[r2SCAN] SiO2 (C222) (remark: signs depend on the cell's orientation): piezoelectric strain coefficient (d14) = -0.2 pC/N, piezoelectric strain coefficient (d25) = -0.5 pC/N, piezoelectric strain coefficient (d36) = 0.0 pC/N
[r2SCAN] Cu3NbS2Te2 (Cmm2) (remark: signs depend on the cell's orientation): piezoelectric strain coefficient (d15) = 5.1 pC/N, piezoelectric strain coefficient (d24) = -7.5 pC/N, piezoelectric strain coefficient (d31) = 0.3 pC/N, piezoelectric strain coefficient (d32) = -2.6 pC/N, piezoelectric strain coefficient (d33) = 0.2 pC/N
[r2SCAN] AgGaS3Zn (Cm) (remark: signs depend on the cell's orientation): piezoelectric strain coefficient (d11) = -3.1 pC/N, piezoelectric strain coefficient (d12) = 0.1 pC/N, piezoelectric strain coefficient (d13) = 2.9 pC/N, piezoelectric strain coefficient (d15) = 2.5 pC/N, piezoelectric strain coefficient (d24) = -2.7 pC/N, piezoelectric strain coefficient (d26) = -0.7 pC/N
[r2SCAN] cadmium diphosphide (CdP2) (I4122) (remark: signs depend on the cell's orientation): piezoelectric strain coefficient (d14) = -6.4 pC/N
[r2SCAN+rVV10 and PBEsol+U] AlInMnTe4 (I-4) (remark: signs depend on the cell's orientation): piezoelectric strain coefficient (d14) = -3.5 pC/N, piezoelectric strain coefficient (d15) = 0.9 pC/N, piezoelectric strain coefficient (d31) = 1.2 pC/N, piezoelectric strain coefficient (d36) = -6.4 pC/N
[r2SCAN] BGa7N8 (Cm) (remark: signs depend on the cell's orientation): piezoelectric strain coefficient (d11) = -1.9 pC/N, piezoelectric strain coefficient (d12) = 0.9 pC/N, piezoelectric strain coefficient (d13) = 1.0 pC/N, piezoelectric strain coefficient (d15) = 0.1 pC/N, piezoelectric strain coefficient (d24) = 3.1 pC/N, piezoelectric strain coefficient (d26) = 0.7 pC/N
[r2SCAN] Ag2MgTiS4 (I-4) (remark: signs depend on the cell's orientation): piezoelectric strain coefficient (d14) = 18.4 pC/N, piezoelectric strain coefficient (d15) = -3.6 pC/N, piezoelectric strain coefficient (d31) = -2.0 pC/N, piezoelectric strain coefficient (d36) = 12.1 pC/N
[r2SCAN] GeHfNi (F-43m) (remark: signs depend on the cell's orientation): piezoelectric strain coefficient (d14) = 5.5 pC/N